DFT results

LaBiO₂Te in I4mm, n-type carriers by HSE06 + SOC → highest power factor normalised by the relaxation time at room temperature with a Seebeck coefficient of magnitude no less than 100 microvolts per K 2.6 ×10¹⁰ W/(m K² s)
Sr₂Ca(BO₃)₂ in C2/m, n-type carriers by r2SCAN + SOC → maximum S²σ/τ at room temperature 3.3 ×10¹⁰ W/(m K² s), maximum S²σ/τ at 600 K 9.1 ×10¹⁰ W/(m K² s), maximum S²σ/τ at 900 K 16 ×10¹⁰ W/(m K² s)
barium samarium niobate (Ba₂SmNbO₆) in Fm-3m, n-type carriers by HSE → maximum S²σ/τ at room temperature 39 ×10¹⁰ W/(m K² s), maximum S²σ/τ at 600 K 76 ×10¹⁰ W/(m K² s), maximum S²σ/τ at 900 K 110 ×10¹⁰ W/(m K² s)
CuGeAsS in R3m, n-type carriers by HSE06 + SOC → maximum S²σ/τ at room temperature 9.8 ×10¹⁰ W/(m K² s), maximum S²σ/τ at 600 K 30 ×10¹⁰ W/(m K² s), maximum S²σ/τ at 900 K 59 ×10¹⁰ W/(m K² s)
Zn₂Si₂AsP₃ in C2, holes in the valence band by r2SCAN + SOC → highest power factor normalised by the relaxation time at room temperature with a Seebeck coefficient of magnitude no less than 100 microvolts per K 12 ×10¹⁰ W/(m K² s)
Nb3Sb2Te5 in I-43m, electrons by HSE06 + SOC → maximum S²σ/τ at room temperature 10 ×10¹⁰ W/(m K² s), maximum S²σ/τ at 600 K 16 ×10¹⁰ W/(m K² s), maximum S²σ/τ at 900 K 18 ×10¹⁰ W/(m K² s)
rubidium zinc sulfide (Rb₂Zn₃S₄) in Ibam, holes in the valence band by HSE06 + SOC → maximum S²σ/τ at room temperature 19 ×10¹⁰ W/(m K² s), maximum S²σ/τ at 600 K 37 ×10¹⁰ W/(m K² s), maximum S²σ/τ at 900 K 45 ×10¹⁰ W/(m K² s)
boron disulfide (BS₂) in P2₁/c, n-type carriers by r2SCAN + SOC → maximum S²σ/τ at room temperature 24 ×10¹⁰ W/(m K² s), maximum S²σ/τ at 600 K 47 ×10¹⁰ W/(m K² s), maximum S²σ/τ at 900 K 54 ×10¹⁰ W/(m K² s)
Hg₂GeO₄ in Fddd, n-type carriers by r2SCAN + SOC → maximum S²σ/τ at room temperature 3.2 ×10¹⁰ W/(m K² s), maximum S²σ/τ at 600 K 8.7 ×10¹⁰ W/(m K² s), maximum S²σ/τ at 900 K 16 ×10¹⁰ W/(m K² s)
Mg(NO₃)₂·2H₂O in P2₁/c, holes in the valence band by HSE06 + SOC (remark: The holes are so heavy that they may hop rather than move in bands, which the calculation assumes) → maximum S²σ/τ at room temperature 12 ×10¹⁰ W/(m K² s), maximum S²σ/τ at 600 K 12 ×10¹⁰ W/(m K² s), maximum S²σ/τ at 900 K 11 ×10¹⁰ W/(m K² s)
neodymium scandate (NdScO₃) in Pnma, holes in the valence band by HSE → maximum S²σ/τ at room temperature 19 ×10¹⁰ W/(m K² s), maximum S²σ/τ at 600 K 33 ×10¹⁰ W/(m K² s), maximum S²σ/τ at 900 K 35 ×10¹⁰ W/(m K² s)
silver beryllium tin sulfide (Ag₂BeSnS₄) in I-4, holes in the valence band by r2SCAN + SOC → maximum S²σ/τ at room temperature 31 ×10¹⁰ W/(m K² s), maximum S²σ/τ at 600 K 47 ×10¹⁰ W/(m K² s), maximum S²σ/τ at 900 K 51 ×10¹⁰ W/(m K² s)